With one-shot HSE06 on r2SCAN+rVV10 orbitals and geometries, we obtain for a vacuum-separated Hf0.5Zr0.5O2 (001) slab containing 6 cation planes and constructed from the non-centrosymmetric orthorhombic structure (space group Pca2_1) (polar axis c, Hf and Zr in alternate planes, 1×2 cell, with 2 × (OH⁻ added on the positive face and H⁺ added on the negative face), doped with 1 La for Hf and 1 interstitial H per 53 Å² cell, dopants in the middle layers) (remark: not checked against measurements; includes a lasting rearrangement of the host) a solution energy (taking up hexagonal La2O3 and H2O and giving off monoclinic HfO2) of 0.135 eV per La.
With r2SCAN+rVV10, we obtain for a vacuum-separated HfO2 (001) slab containing 6 cation planes and constructed from the non-centrosymmetric orthorhombic structure (space group Pca2_1) (polar axis c, 1×2 cell, with 2 × (OH⁻ added on the positive face and H⁺ added on the negative face), doped with 1 La for Hf and 1 interstitial H per 52 Å² cell, dopants in the middle layers) (remark: not checked against measurements) a solution energy (taking up hexagonal La2O3 and H2O and giving off monoclinic HfO2) of -0.024 eV per La.